Simulation summary

[r2SCAN] amorphous-phase InGaZnO4, Zn atom (neighbours O at 1.92 and 2.00 Å; nearest metal Zn at 2.74 Å; 1.84 Å from the defect) with the most spin in its sphere at an O vacancy (charge +1; the missing O was bonded to 1 Ga and 2 Zn; nearest metals Zn at 1.8 Å, Zn at 2.6 Å, Ga at 3.5 Å, Zn at 3.6 Å and Zn at 3.6 Å) (remark: a learned potential made the glass; it may ionize in a larger cell; this form is never the stable one in HSE06): s contribution to the local spin moment in the PAW sphere = 0.155 electrons, p-projected spin density integrated over the atomic PAW sphere = 0.064 electrons, atomic d spin population ρd within the PAW radius = -0.002 electrons
[RPA+rSE@PBEsol//r2SCAN+rVV10] SiCl4 on the (0001) face of α-quartz SiO2 with 9.7 F per nm², coverage 0.70 × 10¹⁴ cm⁻², molecular state (remark: not checked against measurements): adsorption energy, negative when adsorption is favourable = -0.26 eV